Formula & Symmetry & Case & Functional & Result \\
\hline
CoGaMgO4 & Imma & - & MACE-MPA-0 (machine-learned potential) & bulk modulus 125 GPa \\
Cu3NiPdSc & R3m & +1.5% biaxial strain in the (0001) plane & HSE06 & computed band gap 0.00 eV \\